First-principles data

When tetragonal P42/nmc Hf$_{0.5}$Zr$_{0.5}$O$_{2}$ with Si substituting 12.5% of the cations (no applied stress, one SQS realization with cell contents Hf$_{14}$Zr$_{14}$Si$_{4}$O$_{64}$) is calculated with DFT-r2SCAN (remark: the same calculation in r2SCAN+rVV10 missed its lab check; the tetragonal cell is distorted, and is tetragonal only on average; the cell is held, and may deform if free), the ⟨ε^S⟩, static relative permittivity is 32.3, the lowest principal static dielectric constant at constant strain is 20.3, the middle eigenvalue of the static dielectric tensor at fixed strain is 35.2 and the largest eigenvalue of the static dielectric tensor at fixed strain is 41.4.